Calculations on CaGaSi (Imma) with PET-OMAD-S (machine-learned potential) yield a cell volume per atom of 18.8 Å3/atom.